Computed values

Compound; Space group; Case; Method; Remark; Result
Nb2MoCrN4; Pm; point defect V_{N}^{0} (next to 3 Cr and 3 Nb), periodic cell with 32 atoms; r2SCAN meta-GGA; -; "density of states within about 0.4 eV of the Fermi level 0.324 states/eV per atom; spin polarisation near the Fermi level -1.86 %; net spin moment of the cell 0.236 μB; largest spin moment on one atom 2.626 μB"
Rh7Pd; Fm-3m; Au substituting for Pd, 1 in 4; vdW-DF-cx; -; density of states within about 0.4 eV of the Fermi level 1.567 states/eV per atom
ScPd5S; P4/mmm; -; LDA (VWN); -; density of states within about 0.4 eV of the Fermi level 0.428 states/eV per atom
SrAg4Ge2; P2/m; -; DFT (PBEsol); -; density of states within about 0.4 eV of the Fermi level 0.329 states/eV per atom
Pd7Cu4Ga; P-3m1; Rh substituting for Pd (next to 6 Cu and 8 Pd), 1 in 21; r2SCAN meta-GGA; doubtful: the average over energy may be far from the value at the Fermi level itself, and can even change the other way; density of states within about 0.4 eV of the Fermi level 0.676 states/eV per atom
Ba2AuZn3; Fmmm; neutral Ba vacancy (next to 4 Au and 8 Zn), 36-atom cell; r2SCAN meta-GGA; -; density of states within about 0.4 eV of the Fermi level 0.665 states/eV per atom
Pt3Al; I4/mcm; point defect Ta_{Pt} (site 1 of 2), 1-in-24 replacement; rev-vdW-DF2; -; density of states within about 0.4 eV of the Fermi level 0.458 states/eV per atom
PdNi2Si2; P4/mbm; -; DFT (PBEsol); -; "density of states within about 0.4 eV of the Fermi level 0.183 states/eV per atom; shear modulus (Hill average) 73.43 GPa; Young's modulus (Hill average) 197.0 GPa; elastic constant C11 330.4 GPa; elastic constant C12 150.4 GPa; elastic constant C13 161.4 GPa"
AuGa; Pnma; Si substituting for Ga, 6.25% Si; DFT (PBEsol); doubtful: it relaxed to a cell whose proportions differ from the given one's by over 8%; density of states within about 0.4 eV of the Fermi level 0.272 states/eV per atom
Sr2TaNbO6; P4/mmm; point defect Nb_{Sr}^{0}, periodic cell with 40 atoms; DFT (PBEsol); -; density of states within about 0.4 eV of the Fermi level 0.239 states/eV per atom
La2PtAuZn4; Amm2; point defect Pt_{La}^{0} (next to 3 Au and 10 Zn), periodic cell with 32 atoms; DFT (PBEsol); -; density of states within about 0.4 eV of the Fermi level 0.526 states/eV per atom
HfTiV3Mo2; C2/m; -; HSE06 hybrid DFT; -; density of states within about 0.4 eV of the Fermi level 0.871 states/eV per atom
Fe11Si5; Pm-3m; point defect Au_{Si} (site 2 of 3), 1-in-10 replacement; r²SCAN+rVV10; -; "density of states within about 0.4 eV of the Fermi level 0.700 states/eV per atom; largest spin moment on one atom 2.764 μB"
Zr4PtGa; I422; Y substituting for Zr, 1 in 16; r2SCAN meta-GGA; -; density of states within about 0.4 eV of the Fermi level 1.017 states/eV per atom
Ta2RuAl3; P63/mmc; -; optB88-vdW; -; density of states within about 0.4 eV of the Fermi level 0.650 states/eV per atom
CrPt6Ni; P4/mmm; point defect V_{Cr}^{0}, periodic cell with 32 atoms; r2SCAN meta-GGA; -; "density of states within about 0.4 eV of the Fermi level 1.165 states/eV per atom; spin polarisation near the Fermi level -0.26 %; net spin moment of the cell 14.95 μB; largest spin moment on one atom 3.132 μB"
HfPtSe2Te2; P-3m1; point defect I_{Te}, 1-in-8 replacement; BEEF-vdW; -; density of states within about 0.4 eV of the Fermi level 0.353 states/eV per atom
Mg2Ag3In; Cmmm; -; HSE06 hybrid DFT; -; density of states within about 0.4 eV of the Fermi level 0.217 states/eV per atom
Mn2Ga2Ge; P-3m1; point defect Ge_{i}^{0}, periodic cell with 30 atoms; r2SCAN meta-GGA; -; "density of states within about 0.4 eV of the Fermi level 0.415 states/eV per atom; spin polarisation near the Fermi level -20.99 %; net spin moment of the cell 28.11 μB; largest spin moment on one atom 3.271 μB"
Ir3Ni; P-6m2; point defect V_{Ir}^{0} (next to 12 Ir), periodic cell with 36 atoms; HISS; -; density of states within about 0.4 eV of the Fermi level 0.776 states/eV per atom
Mo7Ni; Im-3m; point defect Pd_{Ni}, 1-in-4 replacement; r2SCAN meta-GGA; -; density of states within about 0.4 eV of the Fermi level 0.841 states/eV per atom
Nb6VAl; Pm-3; -; DFT (PBEsol); -; density of states within about 0.4 eV of the Fermi level 1.044 states/eV per atom
Cu2CdSnSeTe3; Cm; -; DFT (PBEsol); -; "density of states within about 0.4 eV of the Fermi level 0.142 states/eV per atom; shear modulus (Hill average) 19.96 GPa; Young's modulus (Hill average) 53.27 GPa; Poisson's ratio (Hill average) 0.335"
La4O; R-3m; -; HSE06 hybrid DFT; -; density of states within about 0.4 eV of the Fermi level 0.909 states/eV per atom